Calculated properties

SiC, Sn migration by the interstitial mechanism, 3C, charge +4 | RPA+ on HSE06's orbitals (remark: this method missed its lab check) | 3D migration barrier 4.84 eV
BaSrHfSnO₆ (1 1 0) [F4̄3m, #216], terminated by a half layer of O, with BaSrHfSnO₂ beneath | r²SCAN | theoretical Eg(surface) 3.02 eV
GeIr₂Se₅ [P2/m, #10] | r2SCAN+rVV10 | electron affinity EEA of the free-standing monolayer 5.17 eV | layer thickness z_max − z_min from atomic coordinates 11.05 angstrom | basal spacing of the crystal 12.03 angstrom | nearest atom-pair distance across the interlayer gap 3.72 angstrom
NdOs₂Si₂ (0 0 1) [I4/mmm, #139], terminated by a half layer of Nd, with Si beneath | r²SCAN | surface energy 1.58 J/m2
AgPtF₅ (1 3 1̄) [C2/c, #15], terminated by a half layer of F, with F, a half layer of F and F beneath, from the bulk band edges | r²SCAN | CBM depth below vacuum 7.15 eV
PtSe (0001) [R3̄m, #166], Se-terminated, with Pt beneath | r2SCAN+rVV10 | Se surface-atom displacement along the outward normal, referenced to the slab center -0.01 angstrom
Ca3WO6 [P21/c], F on O's site, site 4e at 0.26 0.73 0.43 | r2SCAN with HSE06 band edges (remark: further charges may be stable) | FWHM at 300 K of the luminescence from hole capture by a centre of charge 0 0.71 eV
BaSrCu₂O₄ (1 0 0) [Amm2, #38], BaCuO₂-terminated, with SrCuO₂ beneath, from the bulk band edges | r²SCAN | E_vac − E_VBM 3.41 eV